{"formula": "polar orthorhombic HfO2 (space group 29) with cation-site Nd at 6.25% and compensating O vacancies on 1.56% of the O sublattice", "case": "(111) layer under equibiaxial strain of 0%, one Hf30Nd2O63 special quasi-random cell, domain-wall-free polarization reversal through the tetragonal phase", "xc": "DFT (LDA)", "remark": "the same calculation in r2SCAN+rVV10 missed its lab check; the tetragonal structure is distorted; real films switch at far lower fields", "intrinsic coercive field from the path's steepest slope (forward) [MV/cm]": 20.8, "intrinsic coercive field from the path's steepest slope (backward) [MV/cm]": 17.2}
{"formula": "alpha-gallium(III) nitride", "case": "Cr replacing Ga, charge -1, spin 2, about C3v symmetry, nucleus: Ga with 4 N at 1.89 to 1.96 Å, 3.2 Å from the atom with the most spin, mean of 6 alike", "xc": "hybrid DFT (HSE06)", "quadrupole coupling eQVzz/h of ⁶⁹Ga [MHz]": -14.3, "field-gradient asymmetry η": 0.20, "net spin on the atom (in its Voronoi cell) [electrons]": 0.016, "net s spin on the atom (in its PAW sphere) [electrons]": 0.003, "net p spin on the atom (in its PAW sphere) [electrons]": 0.004, "net d spin on the atom (in its PAW sphere) [electrons]": 0.004}
{"formula": "S-covered Ir(100) at a coverage of 3.4 S atoms/nm², starting from the clean surface", "case": "reaction S(g) → S(surface), surface area of 1.18 nm² per cell", "xc": "RPBE//r²SCAN+rVV10", "remark": "r2SCAN+rVV10 missed its lab check", "mean reaction energy (from zero up to this coverage) [eV]": -5.37}
{"formula": "a-In–Ga–Zn–O with cation ratio In:Ga:Zn = 3:1:1", "case": "O atom (bonded to 2 In and 1 Ga; 1.75 Å from the defect) at interstitial H (charge +1; as a hydroxyl; nearest metals In at 2.6 Å, Ga at 2.7 Å, In at 2.7 Å, In at 2.9 Å and In at 3.0 Å)", "xc": "DFT (r2SCAN)", "remark": "such values missed their lab check; a learned potential made the glass", "quadrupole coupling C_Q of ¹⁷O [MHz]": 2.28, "field-gradient asymmetry η": 0.46}
{"formula": "wurtzite AlN", "sg": "P63mc", "case": "Mo on Al's site, charge -1, spin 2, about C1 symmetry", "xc": "r²SCAN on HSE06 geometries", "net spin on all the Al atoms [electrons]": 0.43, "net spin on all the Mo atoms [electrons]": 2.81, "net spin on all the N atoms [electrons]": 0.76}
{"formula": "monoclinic gallia", "case": "defect pair of a Ga self-interstitial and Mg replacing Ga, defect charge +1, S = 1/2, Ga position (6 × O, d_avg = 2.00 Å), ~C1 point symmetry", "xc": "hybrid DFT (HSE06)", "remark": "this charge is never the stable one", "net spin on all the Ga atoms [electrons]": 0.51, "net spin on all the Mg atoms [electrons]": 0.00, "net spin on all the O atoms [electrons]": 0.49}
{"formula": "Pca2₁ HfO2 with Sr on 3.12% and Ta on 6.25% of the cation sites", "case": "no applied stress, one quasirandom Hf29Ta2SrO64 supercell, single-domain homogeneous reversal, Pbcm-mediated, O crossing from one side of the cation planes to the other", "xc": "r²SCAN+rVV10", "remark": "not checked against measurements", "switching barrier [meV per formula unit]": 158.3, "energy of the reversed state relative to the start, with the dopants left in place [meV per formula unit]": -0.3, "spontaneous polarization (half the charge switched along c) [μC/cm²]": 67.7}
{"formula": "a single Mo adatom on Ti(0001) under 3% of biaxial tension", "xc": "RPBE", "remark": "the same calculation in r2SCAN+rVV10 missed its lab check on metal adatoms; functionals disagree on its spin", "adsorption energy from the free atom (negative if bound) [eV]": -4.148}
{"formula": "HF/Ge(100) at a coverage of 1.6 HF per nm² (starting from the clean p(2×2) buckled-dimer surface)", "case": "recoil ejection of H from the surface, H atom 0.15 Å below the topmost atom, with 1 H-Ge bond to the surface, 3.278 eV recoil along the outward surface normal, 1.28 nm² cell, 0 K, single trajectory", "xc": "r²SCAN molecular dynamics", "rise of the H (at 2.28 fs) [Å]": 0.53, "rise of the H (at 5.35 fs) [Å]": 1.05, "rise of the H (at 9.99 fs) [Å]": 1.56, "rise of the H (at 16.62 fs) [Å]": 2.05}
{"formula": "(0001)-oriented α-Al2O3 with its surface hydroxylated to 15.3 bridging OH per nm²", "case": "Al atom (in CH2Al; bonded to C, and to 3 O of the surface) of the adsorbed product of the step O-AlMe2* → O-Al(CH2)* + CH4 (earlier: AlMe3 monomer binds at O-H and loses Me as CH4), surface concentration Γ = 0.73 nm⁻²", "xc": "r²SCAN on r²SCAN+rVV10 geometries", "remark": "the product may have lower forms", "Bader charge of Al (ground state) [e]": 2.26, "Bader charge of Al (with the core hole, counting its charge) [e]": 2.37, "adsorbate's gain of Bader electrons with the core hole (which overstates the charge transfer)": 0.35}
{"formula": "InGaZnO4 (amorphous, quench rate = 270 K/ps)", "case": "Zn atom (with a share of the trapped electrons; neighbours O at 2.01, 2.02 and 2.26 Å; nearest metal Zn at 2.84 Å; 1.58 Å from the defect) at an O vacancy with one H 2.3 Å away (charge -1; as H on metal; the missing O was bonded to 2 In and 2 Zn; the metals nearest to the vacant site are Zn at 1.6 Å, In at 1.8 Å, Zn at 1.9 Å, In at 2.3 Å and Ga at 3.4 Å)", "xc": "DFT (r2SCAN)", "remark": "such values missed their lab check; a learned potential made the glass; it may ionize in a larger cell; metals trap two of the electrons, and in HSE06 such forms are almost never as stable as charge +1; the sign means little, as η is near 1", "quadrupole coupling C_Q of ⁶⁷Zn [MHz]": -18.7, "field-gradient asymmetry η": 0.94}
{"formula": "aqueous Ge-O scission with HCl as the etching species (GeF3-OSiH3 cluster for SiGe oxide)", "case": "3 additional explicit water molecules, 1 M preassociated etchant, associative pathway", "xc": "ωB97M-V/SMD//B3LYP-D4", "remark": "this method missed its lab check; the change with temperature is unreliable", "Gibbs energy barrier at 80 °C (largest rise from the reactants or any minimum reached first) [kJ/mol]": 39.2, "log10 of the Eyring rate per bond in s⁻¹ (80 °C, 1 mol/L of preassociated etchant)": 7.1}
{"formula": "monoclinic hafnium dioxide", "sg": "No. 14", "case": "defect pair of a vacant O site and C replacing O, first O site 4-coordinate by Hf, mean 2.20 Å, second O site 3-coordinate by Hf, mean 2.08 Å, spin-only moments 0 μB (charge +2) and 1 μB (charge +1), charge +1 in a higher-lying local minimum", "xc": "r²SCAN + one-dimensional multiphonon theory with HSE06 coupling", "remark": "it has rearranged away from the named sites; one charge is never the lowest (negative U); one vibration describes it poorly; from an extrapolated curve; near or past the s-wave limit, so it only shows fast capture; such values missed their lab check badly, and real capture can be far faster", "direct multiphonon capture cross-section at 300 K (electron capture at charge +2) [cm²]": 3.1e-13}
{"formula": "4-layer stack of MoSi2N4 in AbBcBbA BcCaCcB CaAbAaC BcCaCcB stacking", "case": "stacking sequence read from the bottom up, capital letters denote anions", "xc": "rev-vdW-DF2", "remark": "not checked against measurements", "lattice constant (fixed at the lone layer's) [Å]": 2.903, "electrostatic potential step (vacuum above minus below) [mV]": 137.2, "out-of-plane 2D polarization (positive upward) [pC/m]": 1.215}
{"formula": "a-In–Ga–Zn–O with cation ratio In:Ga:Zn = 2:3:1", "case": "O atom (bonded to 2 In and 2 Ga; to 1 In and 2 Ga without the defect; 3.08 Å from the defect) at an O vacancy holding one H (charge +1; as H on metal; the missing O was bonded to 2 Ga and 1 Zn; nearest metals Ga at 1.7 Å, Zn at 2.2 Å, Ga at 2.2 Å, Zn at 2.8 Å and Ga at 3.2 Å)", "xc": "HSE06 on r²SCAN geometries", "remark": "such values missed their lab check; a learned potential made the glass; includes a lasting rearrangement of the glass", "quadrupole coupling C_Q of ¹⁷O [MHz]": -2.65}
{"formula": "cubic gallium(III) phosphide", "case": "defect pair of Te replacing P and O replacing P, charge +1, spin 1/2, about C1 symmetry, nucleus: Ga with 4 P at 2.36 Å, 3.87 Å from the atom with the most spin, the higher in isotropic coupling's size of 2 such", "xc": "r²SCAN on HSE06 geometries", "remark": "this charge is never the stable one", "net spin on the atom (in its Voronoi cell) [electrons]": 0.022}
{"formula": "H-terminated Si(100)-(2×1) (one H per dimer atom)", "case": "C atom (in C5H7NiO2; bonded to 3 H and C; one of 2 alike) of the adsorbed product of the step Si-H* + Ni(acac)2 → Si-Ni(acac)* + Hacac, surface concentration Γ = 0.85 nm⁻²", "xc": "PBEsol ΔSCF on r²SCAN+rVV10 geometries", "remark": "its lab check passed, but had no case like this; the product may have lower forms", "core-level C 1s binding energy (from the vacuum level of the adsorbate-free surface, calibrated to one measured line) [eV]": 289.68}
{"formula": "reaction RuCp2* → Ru(cyclo[CCHCHCHCH])(Cp)* + H* on Ru(10-15) precovered with 8.9 CO per nm²", "case": "in-plane cell area 1.69 nm²", "xc": "RPBE//rev-vdW-DF2", "remark": "an adsorbate's ring lies on the surface, and has nearly left its metal; the reactant is unbound in this method, so this means little", "activation barrier from the adsorbed reactant [eV]": 0.99}
{"formula": "fluorinated bixbyite Y2O3(111), with 9.3 F per nm²", "case": "etch step HF(g) → F (on 1 Y) + H (on 1 O) (HF splitting its H-F bond, starting over Y and O), 1.94 nm² cell", "xc": "ωB97M-V//r²SCAN+rVV10", "remark": "not checked against measurements; the surface has many forms, and lower ones may exist", "adsorption energy before reaction (negative if bound) [eV]": -0.64, "reaction energy (from the separated reactants to the product) [eV]": -1.58}
{"formula": "an adatom of As on free-standing monolayer 2H-WS2", "xc": "r²SCAN+rVV10", "remark": "such values missed their lab check", "transition level above valence band (+1/0) [eV]": 0.39, "transition level below conduction band (+1/0) [eV]": 1.59, "transition level relative to the vacuum level (+1/0) [eV]": -5.57, "transition level above valence band (0/-1) [eV]": 1.89, "transition level below conduction band (0/-1) [eV]": 0.08, "transition level relative to the vacuum level (0/-1) [eV]": -4.06}
{"formula": "protonolysis reaction Al(CH3)2(NH2)(g) + NH3(g) → Al(CH3)(NH2)2(g) + CH4(g)", "xc": "r²SCAN-D4//ωB97X-D3(BJ)", "remark": "the same calculation in ωB97M-V missed its lab check on activation energies", "activation enthalpy at 298 K (from separated reactants, singlet path) [kJ/mol]": 18.5}
{"formula": "(11-20) face of 4H-SiC, initially bare, after uptake of 3.7 Br per square nanometre", "case": "surface area of 1.07 nm² per cell", "xc": "r²SCAN+rVV10", "mean Bader charge before the modification (surface Si bonded to 1 Br of the added atoms) [e]": 2.76, "mean Bader charge after the modification (surface Si bonded to 1 Br of the added atoms) [e]": 2.89, "mean length of the intact back bonds to C before the modification (surface Si bonded to 1 Br of the added atoms) [Å]": 1.796, "mean length of the intact back bonds to C after the modification (surface Si bonded to 1 Br of the added atoms) [Å]": 1.849}
{"formula": "fcc Cu Σ9 (114)[1-10] symmetrical tilt grain boundary with P impurity", "case": "1.08 nm² per solute atom", "xc": "RPBE", "remark": "only its sign in r2SCAN was checked against measurements; the fracture surfaces are metastable", "Rice-Wang change in the work of separation per solute atom (negative if embrittling) (solute left where the cleavage finds it) [eV]": -0.41}
{"formula": "monoclinic zirconium oxide", "sg": "No. 14", "case": "La replacing Zr, N↑ − N↓ equivalent to 3 μB at q = +2 and 2 μB at q = +1", "xc": "DD-r²SCAN", "remark": "the same atoms are lower as another defect; such values missed their lab check", "vertical emission energy if radiative (electron capture at charge +2) [eV]": 3.92}